Calculated properties

When lanthanum platinum palladium phosphide (La2PtPdP2) in Amm2, no. 38 is calculated with MACE-MPA-0 (machine-learned potential), the volume is 21 Å³ per atom. When intermetallic Ta3TiCu3 in P-6m2, no. 187 is calculated with r2SCAN+SOC, the volume is 15 Å³ per atom.